{"compound": "CdCN2", "space_group": "R-3m, #166", "system": "-0.5% biaxial strain in the (0001) plane", "method": "r²SCAN+D3(BJ)-ATM", "strain energy [meV/atom]": 0.281, "average in-plane stress (tensile positive) [GPa]": -0.692}
{"compound": "Sn2CGe", "space_group": "I-42d, #122", "method": "DFT-r2SCAN", "ΔH_f [eV per atom]": 0.5}